Calculated properties

Compound	Space group	Case	Theory	Result
cubic MnAl (manganese aluminum)	Pm$\bar{3}$m, #221	Co incorporated on the Al sublattice, 1 in 16	HSEsol	density of states N(E) averaged over approximately E$_F$ ± 0.4 eV 0.305 states/eV per atom; spin polarization P close to the Fermi level -43.47 %; total spin moment m$_s$ of the cell 59.38 μB; maximum local spin moment 3.813 μB
VCo3Se4	P-43m	-	PBEsol	density of states N(E) averaged over approximately E$_F$ ± 0.4 eV 0.864 states/eV per atom; polycrystalline shear modulus in the Voigt-Reuss-Hill approximation 19.87 GPa; Young's modulus (Voigt–Reuss–Hill average) 53.78 GPa; c$_{11}$ 101.1 GPa; c$_{12}$ 40.89 GPa; c$_{44}$ 14.95 GPa